* diffusion of Co along the (20-21)[1-210] symmetric tilt GB in hcp Ru: DFT (PBEsol) (remark: the same calculation in r2SCAN missed its lab check) segregation energy from its most stable site in bulk Ru (negative if bound) -0.34 eV
* interphase-boundary diffusion of H along coincidence-matched Ru(0001)/N-terminated TiN(111), matched at 16:13 surface cells, rotated by 13.9°, TiN strained by 0.3% and 0.3%: RPBE (remark: the same calculation in r2SCAN missed its lab check; an idealized interface) segregation energy from its most stable site in bulk Ru (negative if bound) 0.02 eV